ωB97M-V//ωB97X-D3(BJ) run on gaseous SiN, name: silicon mononitride finished: energy of the optimised cation relative to the vertically ionised molecule = -0.39 eV, anion relaxation energy (E_relaxed − E_neutral geometry) = -0.01 eV